Calculated properties

compound & space group & case & theory & calculated bandgap energy [eV] \\
\hline
Ga3PAs2 & P3m1 & (11-20) surface, 3.9 Å film & PBE & 1.7 \\